compound, case, functional, remark, quadrupole coupling eQVzz/h of ⁴⁷Ti [MHz]
rutile (titanium dioxide), "interstitial H atom (H_i), charge 0, spin 1/2, about C1 symmetry, nucleus: Ti with 6 O at 1.97 to 2.12 Å, with the most spin", r2SCAN on HSE06 geometries, not checked against measurements, 11.2